With HSE06-D3(BJ)//r²SCAN+rVV10, we obtain for the etch step (*O)3SiF + FNO(g) → (*O)2SiF2 + *ONO (FNO breaking the Si-O back bond) on amorphous SiO2 with 4.1 F per nm² (at the Si that starts bonded to F at 1.56, O at 1.61, O at 1.62 and O at 1.64 Å, whose 1.64 Å bond breaks, 1.45 nm² cell) (remark: r2SCAN+rVV10 missed its lab check on barriers; a lower path may exist; one patch of a glass that a learned potential made; one site of one small amorphous model; the surface is metastable, as it has a lower form) an activation energy E_a with respect to the adsorbed reactant state of 0.75 eV, a ΔE‡ measured from the separated reactants of 0.53 eV, a backward activation energy E_a,b of 1.82 eV and an effective barrier (largest energy rise from an earlier to a later state along the pathway) of 0.75 eV.
Calculations on the reaction SiH4 → SiH3* + H* (dissociative adsorption) on bare monoclinic HfO2(-111) (1.31 nm² cell) with r²SCAN+rVV10 (remark: this method missed its lab check on barriers; a higher saddle may lie on the way) yield a reaction barrier with respect to the adsorbed initial state of 0.20 eV, an E(TS) − E(separated reactants) of -0.61 eV, a barrier ΔE‡ to the back reaction of 0.20 eV and an effective barrier (largest climb from any state to a later one along the reaction path) of 0.20 eV.
With rev-vdW-DF2//r²SCAN+rVV10, we obtain for the etch step (*N)2Si(OH)2 + HF(g) → (*N)SiF(OH)2 + *NH (HF breaking the Si-N back bond; once the site has reacted with 1 H2O; the site also has a dative bond to *NH2) on β-Si3N4(0001) (NH2: 6.0 nm⁻², NH: 6.0 nm⁻²) (periodic slab with a lateral area of 1.50 nm²) (remark: r2SCAN+rVV10 missed its lab check on barriers; a higher saddle may lie on the way; a lower path may exist; includes the relief of any strain from the step before) an activation energy E_a with respect to the adsorbed reactant state of 1.29 eV and a ΔE‡ measured from the separated reactants of 0.48 eV.
With RPBE//r²SCAN+rVV10, we obtain for the etch step (*Si)GeH3 → *SiH + GeH2(g) (GeH2 leaving; once the site has reacted with 2 H2) on (100) surface of Si0.5Ge0.5 in the 2×1 reconstruction with one H at each end of every dimer (before its 1.53 and 2.40 Å bonds break, the reacting Ge has bonded neighbors H at 1.53, 1.53, 1.54 Å and Si at 2.40 Å, simulation cell area 1.22 nm²) (remark: r2SCAN+rVV10 missed its lab check on barriers; a lower path may exist; one random arrangement of the alloy; the saddle covers only part of the step) an E_a of 1.26 eV and an overall activation energy (maximum energy rise from any state to any later state, desorption included) of 1.26 eV.
Calculations on the reaction GeCl2(g) → GeCl2* (addition to dangling bonds; the Ge atom bridges the two sites) at the two atoms of one dimer (bare Ge and bare Ge) on otherwise Cl-terminated Ge(001)-(2×1) (2.56 nm² slab cell) with r²SCAN+rVV10 (remark: this method missed its lab check on barriers; no saddle was found; the barrier from the intact adsorbed state is unknown) yield an activation barrier from the start of the path of 0.00 eV.
With RPBE//r²SCAN+rVV10, we obtain for the reaction GeH3SiH3(g) → GeH2SiH3* + H* (dissociative adsorption) at the two atoms of one dimer (bare Si and bare Si) on otherwise H-terminated Si(001)-(2×1) (periodic cell with a 2.36 nm² cross section) (remark: r2SCAN+rVV10 missed its lab check on barriers) a reaction barrier with respect to the adsorbed initial state of 0.21 eV, an E(TS) − E(separated reactants) of 0.29 eV, a barrier ΔE‡ to the back reaction of 2.06 eV and an effective barrier (largest climb from any state to a later one along the reaction path) of 0.29 eV.